Simulation summary

At the HSE06 ΔSCF level, an added As atom (bonded to 3 Si at 2.42 to 2.46 Å; 0.6 Å into the Si0.75Ge0.25 from the interface) at a Si dangling bond (backed by three Si) with As in place of the Si (charge 0; 0.6 Å into the Si0.75Ge0.25 from the interface) in a stack of SiO$_{2}$ on the (001) surface of Si$_{0.75}$Ge$_{0.25}$ constrained in plane to the silicon lattice (remark: atoms' shifts narrowly missed their lab check; one small model of the interface; the alloy is an ordered stand-in) shows an As 3d core-electron binding energy shift (ΔCEBE) from gas-phase AsH$_{3}$ (vacuum-level reference) to the solid (Si$_{0.75}$Ge$_{0.25}$ VBM reference) of -8.06 eV.
According to RPBE on rescaled r²SCAN geometries, an O$_\text{i}$ center in cubic Ag (Fm$\bar{3}$m) (preferred site, O with 6 Ag nearest neighbors, H$_{2}$O as O source and H$_{2}$ as by-product) (remark: the same calculation in r2SCAN missed its lab check on heats of solution) has a solution energy E$_{sol}$ excluding zero-point energy of 2.86 eV and a heat of solution with the ZPE correction calculated in r2SCAN of 2.63 eV.
According to r²SCAN with HSE06 band edges, a Pd$_\text{C}$ center in cubic diamond (C) (growth conditions chosen to minimise the dopant's formation energy, chemical potentials of 0 eV (Pd) and 0.12 eV (C) referenced to the elements) (remark: not converged with the cell's size; not checked against measurements) has a defect formation energy at the valence band maximum (q = +1) of 9.80 eV, a defect formation energy at the valence band maximum (q = 0) of 12.27 eV, a defect formation energy at the valence band maximum (q = -1) of 15.76 eV, a defect formation energy at the valence band maximum (q = -2) of 20.99 eV and an energy of defect formation with the Fermi level at the gap centre of 12.27 eV.
At the r²SCAN+rVV10 level, an O atom (in C6H15O3Ti; bonded to C and Ti) of the adsorbed product of the step O-Ti(OiPr)3* + H2O → O-Ti(OH)(OiPr)2* + iPrOH (earlier: Ti(OiPr)4 binds at O-H and loses OiPr as iPrOH) on hydroxylated anatase TiO2(001), with 4.7 terminal OH per nm² (coverage 0.78 per nm²) (remark: the real surface's full reconstruction is left out; the product may have lower forms) shows an O-C bond distance of 1.42 Å, an O-Ti bond distance of 1.76 Å and a height relative to the topmost heavy atom of the surface before adsorption of 2.1 Å.
According to r²SCAN+rVV10, the reaction [C4H12NSi]* + Ru(chd)(CO)3 → [C4H12NSi]Ru(chd)(CO)2* + CO (Ru(chd)(CO)3 = tricarbonyl(1,3-cyclohexadiene)ruthenium) at a full inhibitor layer of bis(dimethylamino)dimethylsilane (bound by SiMe2(NMe2)2 + H* → SiC4H12N* + C2H7N; 2.1 per nm²), less one molecule per cell, on amorphous SiO$_{2}$ with 4.1×10¹⁴ OH/cm² (in-plane cell area 1.45 nm²) (remark: an unconfirmed saddle; one patch of a glass that a learned potential made; the reference layer relaxed to a lower form; the slab has a lower form) has a reacting Ru···N separation at the transition state of 3.09 Å and a reacting Ru···C separation at the transition state of 2.90 Å.
At the PBEsol + transition-state theory with r²SCAN vibrations level, an Al$_\text{i}$ center in cubic PtAl$_{2}$ (Fm$\bar{3}$m) (remark: the same calculation in r2SCAN missed its lab check on diffusion in compounds) shows a log10 D$_{d}$ (D$_{d}$ in cm²/s, diffusivity of the defect itself, T = 300 °C) of -12.3.
According to HSE06 on r²SCAN+rVV10 geometries, HfO$_{2}$ in the orthorhombic Pbcn structure with 6.25% Sc and 6.25% Ta substitution on the cation sublattice (zero pressure, one Hf$_{28}$Sc$_{2}$Ta$_{2}$O$_{64}$ SQS) (remark: not checked against measurements) has a calculated E$_{g}$ (counting any defect levels) of 5.90 eV.
At the PBE0-D3(BJ)/SMD//B3LYP-D4 level, the aqueous cleavage of the Si-Si bond of Si(OH)3-SiH2BH3⁻ (a cluster model of boron-doped silicon) by F⁻ (associative pathway, 3 additional explicit waters, etchant concentration 1 mol/L) (remark: this method missed its lab check; continuum solvation is poor at so high a charge) shows a ΔG(separated reactants → reactant complex) at 25 °C of 20.2 kJ mol⁻¹, a relative Gibbs energy of TS1 (Si-F formation, 25 °C, separated reactants taken as zero) of 65.5 kJ mol⁻¹, a Gibbs free energy of the intermediate (adduct) relative to the separated reactants at 25 °C of 57.0 kJ mol⁻¹, a G$_{TS2}$ − ΣG(isolated reactants) at 25 °C (cleavage of the Si–Si bond and transfer of H) of 112.9 kJ mol⁻¹ and a product-complex free energy at 25 °C, referenced to the free reactants of -66.7 kJ mol⁻¹.
At the PBE0-D3(BJ)//ωB97X-D3(BJ) level, an intermediate of the gas-phase silylation RhCl(PF3)2 + SiH2Cl2 → Rh(SiHCl2)(PF3)2 + HCl (singlet, whose only reacting bonds are the old Rh-Cl and the new Rh-Si) (remark: not checked against measurements) shows a H$_{rel}$ (298 K, separated reactants as zero) of -102.6 kJ mol⁻¹.
At the HISS + transition-state theory with a kT/h prefactor level, a Ga dangling bond (backed by three N) near the interface of Al2O3 on Al0.25Ga0.75N(0001) (0.9 Å into the Al0.25Ga0.75N from interface 1, the Ga face, (0001), of Al0.25Ga0.75N against Al2O3, total charge 0, reaction: Ga-H + HF → Ga-F + H2) (remark: one path at one site in one model; an end point may not be fully relaxed; the products have a lower arrangement; not checked against measurements) shows a log10(k$_{rev}$/s⁻¹) with zero-point energy correction at 125 °C of 1.4 and a log10(k$_{rev}$/s⁻¹) with zero-point energy correction at 400 °C of 6.3.
At the LAK on r²SCAN geometries level, an O atom (bonded to 1 In and 3 Zn; 3.73 Å from the defect) at an O vacancy (charge 0; the missing O was bonded to 1 In, 1 Ga and 2 Zn; nearest metals Ga at 1.7 Å, Zn at 1.7 Å, In at 1.8 Å, Zn at 2.3 Å and In at 3.4 Å) in a-In–Ga–Zn–O with cation ratio In:Ga:Zn = 1:1:2 (remark: such values missed their lab check; a learned potential made the glass) shows an electric quadrupole coupling constant C_Q of the O-17 nucleus of -2.60 MHz.
According to scalar-relativistic LDA, an isolated neutral Te–Bi atom pair (lowest electronic state found, head-on collision, vs. center-of-mass energy) (remark: not checked against measurements) has a distance of closest approach at 300 eV of 1.052 Å, a distance of closest approach at 1000 eV of 0.789 Å and a distance of closest approach at 3000 eV of 0.578 Å.
At the HSE06 + Boltzmann transport with a constant relaxation time level, half-Heusler MgPtSb (F-43m) (r2SCAN structure) (remark: the same calculation in r2SCAN missed its lab check on Hall coefficients for a constant mean free path) shows a low-field Hall coefficient R$_{0}$ at T = 295 K of 1.78 ×10⁻¹⁰ m³/C.
According to r²SCAN with spin–orbit coupling + Boltzmann transport with a constant relaxation time, monoclinic Ca$_{2}$Pd$_{2}$In (C2/c) (r²SCAN geometry, b < c < a setting) (remark: the same calculation in r2SCAN missed its lab check on Hall coefficients for a constant mean free path; the mean Hall coefficient's sign depends on the scattering that is assumed) has a direction-averaged initial slope dρ_H/dB of the ordinary Hall resistivity at 295 K (negative if electron-like) of -3.61 ×10⁻¹⁰ m³/C.
According to HSE06-D3(BJ)//r²SCAN+rVV10, the reaction SiH4 → SiH3* + H* (opening one of the surface's Si-Si bonds) on Si(100)-(2×1), with one Cl on each dimer atom (1.18 nm² cell) (remark: not checked against measurements) has a reaction energy from the separated reactants to the adsorbed products of 0.38 eV.
At the detailed balance with unit sticking on optB88-vdW//rev-vdW-DF2 level, CH$_{2}$F$_{2}$ on Rh(111) (remark: the same calculation in rev-vdW-DF2 missed its lab check on binding energies) shows a log10 of the thermal desorption rate constant k$_{des}$ in s⁻¹ at 200 °C of 12.2, a log10 of the thermal desorption rate constant k$_{des}$ in s⁻¹ at 300 °C of 12.5 and a log10 of the thermal desorption rate constant k$_{des}$ in s⁻¹ at 400 °C of 12.7.
At the LAK on r²SCAN geometries level, a Zn atom (bonded to 4 O at 1.94 to 2.00 Å) in amorphous In-Ga-Zn oxide (In:Ga:Zn = 2:1:1) (defect-free, quenched sample 1) (remark: such values missed their lab check; a learned potential made the glass) shows a ⁶⁷Zn quadrupole coupling constant (C_Q) of 17.4 MHz.
At the RPBE//rev-vdW-DF2 level, the splitting of adsorbed MoO into molybdenum and oxygen adatoms on the (110) face of molybdenum already covered with 7.1 carbon atoms per square nanometer (slab cell with a surface area of 1.12 nm²) (remark: the layer has a lower arrangement that the search missed; the surface itself rearranges; the layer rearranges into a higher form than its reference, and a lower one may exist; the search may have missed a lower arrangement of the layer; may include a further rebuilding of the surface; only an estimate, as no saddle converged) shows a TS energy shift, covered minus clean surface, gas-referenced of -1.04 eV.
According to LDA on r²SCAN+rVV10 geometries, a T-phase (P42/nmc) HfO$_{2}$ (101) film with 6 layers of metal ions and vacuum on both sides (indexed on a 3.6 × 3.6 × 5.2 Å cell, bare, doped with 1 Al for Hf and 1 interstitial H per 45 Å² cell, dopants in the second cation layer) (remark: not checked against measurements; the doped film is only metastable) has a dissolution energy of aluminium from α-alumina and H$_{2}$O, with monoclinic HfO$_{2}$ as by-product of 0.694 eV per Al and a dopant-induced shift in the vacuum-level step ΔE$_{vac}$ (dopant side minus far side) of -0.22 eV.
At the transition-state theory on r²SCAN+rVV10 level, the reaction SiMe3(NMe2) → SiMe3* + NMe2* (SiMe3(NMe2) = (dimethylamino)trimethylsilane) on HfO$_{2}$ (amorphous, 6.7 surface F per nm²) (supercell area 1.19 nm², p$_{gas}$ = 10 Pa) (remark: this method missed its lab check on sticking probabilities; a lower path may exist; one patch of a glass that a learned potential made; the product can fall back, so it assumes a further step that takes 1 s; the slab has a lower form; with estimated vibrations) shows a log10(r$_{net}$ / s⁻¹) per site at 150 °C, competing reactions neglected of -4.8, a log10(r$_{net}$ / s⁻¹) per site at 250 °C, competing reactions neglected of -4.6, a log10(r$_{net}$ / s⁻¹) per site at 350 °C, competing reactions neglected of -6.4 and a log10(r$_{net}$ / s⁻¹) per site at 450 °C, competing reactions neglected of -7.7.
At the DFT (r2SCAN) level, Hf$_{0.5}$Zr$_{0.5}$O$_{2}$ (polar orthorhombic Pca2₁) doped with Ga on 6.25% of the cation sublattice and charge-balanced by vacancies on 1.56% of O sites ((001) film, 0% epitaxial strain, one Hf$_{15}$Zr$_{15}$Ga$_{2}$O$_{63}$ SQS supercell) (remark: not checked against measurements) shows a calculated E$_{g}$ (counting any defect levels) of 4.04 eV.
According to ωB97M(2)//PBE0-D3(BJ), the gas-phase reaction WF6(SMe2) → WF6 + Me2S (remark: this method missed its lab check) has an enthalpy of bond dissociation at 298 K of 15.5 kJ mol⁻¹.
At the r²SCAN + T-matrix and Boltzmann transport level, a vacancy on N's site in BN (F-43m) (charge +3, no free-carrier scattering, 1e20 defects/cm³) (remark: this method missed its lab check on dopants that give free carriers; the defect's scattering is probably a little low; a lower structure may have been missed; this charge state may not be the stable one) shows a κ$_{lat}$ at 300 K with boundary scattering (L = 20 nm) of 48.6 W m⁻¹ K⁻¹, a κ$_{lat}$ at 300 K with boundary scattering (L = 100 nm) of 107 W m⁻¹ K⁻¹ and a κ$_{lat}$ at 300 K with boundary scattering (L = 1000 nm) of 197 W m⁻¹ K⁻¹.
According to PBE0-D3(BJ)/SMD//B3LYP-D4, the aqueous cleavage of the Si-O bond of Si(OH)3-OAl(OH)3⁻ (a cluster model of a silicate of Al) by water (helped by H3PO4) (3 further explicit waters, etchant at 1 mol/L, associative path) (remark: this method missed its lab check; the change with temperature is unreliable; the metal has fewer neighbors than in many solids, so may react far more easily than its film; the metal may hold too few waters; forms with a further bridge, which can be much lower, were left out) has a per-bond log10 TST rate (rate in s⁻¹) for 1 M etchant at T = 80 °C of 0.7 and a per-bond log10 TST rate (rate in s⁻¹) for 1 M etchant at T = 160 °C of 1.2.